Calculated properties

Calculations on Ni7Rh [Fm-3m, No. 225] (biaxially strained by -0.8% in the (001) plane) with PBEsol+SOC yield a total magnetic moment per atom of 0.65 Bohr magnetons per atom.

With PBEsol, we obtain for ordered Hf0.5Zr0.5Fe2 [F-43m, No. 216] (+2% strain applied along the [001] axis) a total magnetic moment per atom of 0.98 Bohr magnetons per atom.

With HSE06, we obtain for CsI5NiRb [Imm2, No. 44] a total magnetic moment per atom of 0.12 Bohr magnetons per atom.

Calculations on MnPbSc [P4/nmm, No. 129] (using the ScMnGe cell parameters) with r2SCAN yield a total magnetic moment per atom of 1.22 Bohr magnetons per atom.

With LDA, we obtain for Sc3Ag3MnSe8 [R-3m] a total magnetic moment per atom of 0.21 Bohr magnetons per atom.

Calculations on C12H20CoN2O12 [C2/m, No. 12] (at p = 1 GPa) with r2SCAN+rVV10 yield a total magnetic moment per atom of 0.06 Bohr magnetons per atom.

With PBEsol, we obtain for CrO2Sn [P63/mmc, No. 194] (AFM ↑↓↑↓) a total magnetic moment per atom of 0.00 Bohr magnetons per atom.

Calculations on Co2CuSn2 [Pmma, No. 51] (+1.6% biaxial strain parallel to (100), zero out-of-plane strain) with optB88-vdW yield a total magnetic moment per atom of 0.11 Bohr magnetons per atom.

Calculations on Fe2MnZn [P4/mmm, No. 123] with optB86b-vdW yield a total magnetic moment per atom of 0.18 Bohr magnetons per atom.

Calculations on FeMn2MoO6 [R3, No. 146] with r2SCAN-L (remark: doubtful: the run may have ended in a false, metastable or unconverged electronic or spin state) yield a total magnetic moment per atom of 1.00 Bohr magnetons per atom.

Calculations on ordered Mg0.5Hg0.5MnTe2 [R3m, No. 160] with PBE0 (remark: not the ground state) yield a total magnetic moment per atom of 1.25 Bohr magnetons per atom.

Calculations on Co5In2Ni [R3m, No. 160] (using the Co5Pd2Ni cell parameters) with r2SCAN yield a total magnetic moment per atom of 1.14 Bohr magnetons per atom.